Computed values

Task: estimate the RPBE result for a near-interface Ge dangling bond with three Ge–Si back bonds in the SiO₂/unstrained Si₀.₇₅Ge₀.₂₅(001) system (0.5 Å into the Si0.75Ge0.25 from interface 2, total charge 0, reaction: Ge• + NH3 → Ge-NH2 + H) (remark: one path at one site in one model; the bonds that change differ from those named; the released atom ends up bonded, not free; not checked against measurements).
Answer: energy of the transition state relative to the neutral dangling bond alone and NH3 in the gas 2.15 eV